compound	system	method	remark	result
amorphous InGaZnO4 cooled from the melt at 270 K/ps	In atom (bonded to 5 O; 2.68 Å from the defect) at two interstitial H from a split H2 (charge 0; as one H on metal and a hydroxyl; the metals nearest to either H are Zn at 1.7 Å, In at 2.1 Å, Zn at 2.5 Å, Zn at 2.5 Å and In at 2.7 Å)	HSE06 on r2SCAN geometries	such values missed their lab check, which had only other elements; a learned potential made the glass; the sign means little, as η is near 1	quadrupole coupling constant C_Q of ¹¹⁵In -381 MHz
amorphous In-Zn oxide (In:Zn = 5:1)	In atom (with a share of the trapped electrons; neighbours O at 2.08, 2.08 and 2.15 Å; nearest metal In at 2.97 Å; 2.36 Å from the defect) at an O vacancy holding one H (charge -1; as H on metal; the missing O was bonded to 4 In; nearest metals In at 1.7 Å, In at 2.4 Å, In at 2.4 Å, In at 2.8 Å and Zn at 3.4 Å)	r2SCAN	such values missed their lab check, which had only other elements; a learned potential made the glass; metals trap two of the electrons, and in HSE06 such forms are almost never as stable as charge +1	quadrupole coupling constant C_Q of ¹¹⁵In 168 MHz; EFG tensor asymmetry 0.47
amorphous In-Ga oxide (In:Ga = 2:1)	In atom (bonded to 6 O; to 5 O without the defect; 3.45 Å from the defect) at interstitial H (charge -1; as a hydroxyl; nearest metals Ga at 2.4 Å, In at 2.5 Å, In at 2.7 Å, In at 2.9 Å and In at 3.0 Å)	r2SCAN	such values missed their lab check, which had only other elements; a learned potential made the glass; the structure isn't a minimum in HSE06; it may ionize in a larger cell; metals trap two of the electrons, and in HSE06 such forms are almost never as stable as charge +1	quadrupole coupling constant C_Q of ¹¹⁵In -407 MHz; EFG tensor asymmetry 0.39
amorphous In-Zn mixed oxide with a molar In-to-Zn ratio of 2:1	In atom (with a share of the trapped electrons; neighbours O at 2.21, 2.22, 2.25 and 2.36 Å; nearest metal Zn at 2.72 Å; 1.84 Å from the defect) at an O vacancy with one H 3.8 Å away (charge -1; as H on metal; the missing O was bonded to 3 In and 1 Zn; the metals nearest to the vacant site are Zn at 1.8 Å, In at 1.8 Å, In at 2.2 Å, Zn at 2.9 Å and In at 3.2 Å)	HSE06 on r2SCAN geometries	such values missed their lab check, which had only other elements; a learned potential made the glass; it may ionize in a larger cell; metals trap two of the electrons, and in HSE06 such forms are almost never as stable as charge +1	quadrupole coupling constant C_Q of ¹¹⁵In -340 MHz; EFG tensor asymmetry 0.83
amorphous In-Ga mixed oxide with a molar In-to-Ga ratio of 3:1	In atom (bonded to 5 O; 2.85 Å from the defect) at an O vacancy (charge +2; the missing O was bonded to 3 In; nearest metals In at 2.5 Å, In at 2.6 Å, In at 2.9 Å, Ga at 3.1 Å and In at 3.2 Å)	r2SCAN	such values missed their lab check, which had only other elements; a learned potential made the glass; includes a lasting rearrangement of the glass	quadrupole coupling constant C_Q of ¹¹⁵In 253 MHz; EFG tensor asymmetry 0.53
In2O3 with an amorphous structure	In atom (neighbours O at 2.00, 2.05, 2.07 and 2.19 Å; nearest metal In at 3.13 Å; 2.56 Å from the defect) at an O vacancy (charge +2; the missing O was bonded to 4 In; nearest metals In at 2.2 Å, In at 2.6 Å, In at 2.7 Å, In at 2.8 Å and In at 3.6 Å)	r2SCAN	such values missed their lab check, which had only other elements; a learned potential made the glass; includes a lasting rearrangement of the glass	quadrupole coupling constant C_Q of ¹¹⁵In 285 MHz; EFG tensor asymmetry 0.64
amorphous InGaZnO_x (In/Ga/Zn molar ratio 10/1/1)	In atom (bonded to 5 O; to 6 O without the defect; 2.66 Å from the defect) at an O vacancy (charge +2; the missing O was bonded to 4 In; nearest metals In at 2.1 Å, In at 2.4 Å, In at 2.4 Å, In at 2.7 Å and In at 3.6 Å)	LAK on r2SCAN geometries	such values missed their lab check, which had only other elements; a learned potential made the glass	quadrupole coupling constant C_Q of ¹¹⁵In -304 MHz
amorphous InGaZnO_x (In/Ga/Zn molar ratio 3/2/1)	In atom (bonded to 6 O; 3.97 Å from the defect) at an O vacancy (charge 0; the missing O was bonded to 1 In and 2 Ga; nearest metals In at 1.7 Å, Ga at 1.8 Å, Ga at 2.6 Å, Ga at 3.1 Å and In at 3.8 Å)	r2SCAN	such values missed their lab check, which had only other elements; a learned potential made the glass	quadrupole coupling constant C_Q of ¹¹⁵In -131 MHz; EFG tensor asymmetry 0.89